Computed values

According to r2SCAN+U, SrCuGaTeO6 (P-1) has a magnetic moment per atom of 0.00 Bohr magnetons per atom.

According to r2SCAN meta-GGA, Si2O3Se (Ima2) has a magnetic moment per atom of 0.00 Bohr magnetons per atom.